First-principles data

| Crystal | Space group | System | Functional | Remark | Result | experimental value |
|---|---|---|---|---|---|---|
| Sc$_{4}$GeTe$_{3}$ | Pm$\bar{3}$m | Immm order with 50% unlike pairs | PBEsol | - | heat of formation -1.09 eV/atom | - |
| TaNbW$_{2}$C$_{3}$ | R3m | - | PET-OMat-S (machine-learned potential) | - | atomic volume 12.0 Å^3/atom | - |
| Rb$_{2}$WClI$_{2}$Br$_{3}$ | Fmm2 | -0.5% uniaxial strain along [100] | vdW-DF3-opt1 | - | density of electronic states g(E) within roughly 0.2 eV on either side of the Fermi level 1.198 states/eV per atom | - |
| Ti$_{4}$CoNiAl$_{5}$ | Pm | -1% biaxial strain in the (010) plane | HSE06 | - | atomic volume 15.0 Å^3/atom | - |
| RhNiPt$_{2}$Al$_{4}$ | Imm2 | -2.4% uniaxial strain along [010] | HSEsol | - | density of electronic states g(E) within roughly 0.4 eV on either side of the Fermi level 0.323 states/eV per atom | - |
| NbW | Cmmm | - | r2SCAN | doubtful | ΔE relative to the Fd$\bar{3}$m configuration 15.50 meV per atom | - |
| NiCo$_{2}$S$_{4}$ | Fd$\bar{3}$m | -1% biaxial strain in the (001) plane | r2SCAN | - | calculated energy band gap 0.00 eV | unstrained NiCo2S4 (spinel, Fd-3m): band gap = 0 eV (metallic, no gap) |
| KAlSe$_{2}$ | I4/mcm | +2.4% biaxial strain in the (001) plane | revTPSS | - | lowest photon energy hν with α ≥ 10 μm⁻¹ 4.018 eV; reflectance R at λ = 589 nm 16.69 %; refractive index n (λ = 589 nm) 2.382; imaginary part of the refractive index at 589 nm 0.000; refractive index n (λ = 193 nm) 2.016; imaginary part of the refractive index at 193 nm 2.042 | - |
| Ta$_{4}$CoP | P4/mcc | - | PBEsol | - | heat of formation -0.53 eV/atom | - |
| Ba$_{4}$NiSbO$_{8}$ | Cmmm | - | r2SCAN | - | net spin moment 0.07 μB per atom | - |
| TiZnIn | P6$_{3}$/mmc | - | HSE12s | - | atomic volume 17.6 Å^3/atom | - |
| Sc$_{3}$FeO$_{6}$ | Cmc2$_{1}$ | - | HSE06 | not the ground state | calculated energy band gap 3.89 eV | - |